Calculated properties

- the gas-phase ligand exchange PtCl2(CO)2 + Si2H6 → PtHCl(CO)2 + SiH3SiH2Cl: ωB97X-D3(BJ) Pt-H distance (new bond in the first product) 1.58 Å, Pt-H Mayer bond order (new bond in the first product) 0.85, Hirshfeld charge on the Pt in the first product 0.22 e, Si-Cl distance (new bond in the second product) 2.06 Å, Si-Cl Mayer bond order (new bond in the second product) 1.11, Hirshfeld charge on the Si at the reaction site in the second product 0.25 e
- gas-phase ligand-exchange reaction PtCl2(CO)2 + SiH(CH3)3 → PtHCl(CO)2 + SiCl(CH3)3: ωB97X-D3(BJ) Pt-H distance (new bond in the first product) 1.58 Å, Pt-H Mayer bond order (new bond in the first product) 0.85, Hirshfeld charge on the Pt in the first product 0.22 e, Si-Cl distance (new bond in the second product) 2.08 Å, Si-Cl Mayer bond order (new bond in the second product) 1.09, Hirshfeld charge on the Si in the second product 0.39 e